First-principles data

With r²SCAN+rVV10, we obtain for Rh(001) on Al2O3(0001) (corundum structure) a spacing of 2.08 Å. Calculations on Co(0001) on TiO2(100) (rutile structure) with r²SCAN+rVV10 yield a spacing of 1.46 Å. Calculations on Pt(001) on ZrSiO4(100) (zircon structure) with r²SCAN+rVV10 yield a spacing of 1.88 Å. Calculations on the Fe(110)/BaWO₄(101) interface with r²SCAN+rVV10 yield a spacing of 2.35 Å. Calculations on the Sb(0001)/Ta₂O₅(100) interface with r²SCAN+rVV10 yield a spacing of 2.90 Å. Calculations on the Os(0001)/rock salt-structured TaN(001) interface with r²SCAN+rVV10 yield a spacing of 2.26 Å. With r²SCAN+rVV10, we obtain for the Pt(111)/BaF₂(110) interface a spacing of 2.22 Å. With r²SCAN+rVV10, we obtain for Ir(111) on Bi2O3(−101) (bismite structure) a spacing of 2.03 Å. With r²SCAN+rVV10, we obtain for the Co(0001)/La₂SiO₅(100) interface a spacing of 1.75 Å. With r²SCAN+rVV10, we obtain for the Ir(001)/ZnO(101̄0) interface a spacing of 2.05 Å. Calculations on the Ag(111)/LiYF₄(112) interface with r²SCAN+rVV10 yield a spacing of 2.43 Å. With r²SCAN+rVV10, we obtain for the Ni(001)/BeAl₂O₄(100) interface a spacing of 1.66 Å. Calculations on the Ce(001)/CaF₂(111) interface with r²SCAN+rVV10 yield a spacing of 2.55 Å. With r²SCAN+rVV10, we obtain for the Au(111)/La₂O₃(0001) interface a spacing of 2.42 Å. With r²SCAN+rVV10, we obtain for the Ir(111)/CuAlO₂(011̄2) interface a spacing of 2.04 Å. Calculations on the Ni(001)/ZnWO₄(010) interface with r²SCAN+rVV10 yield a spacing of 1.75 Å.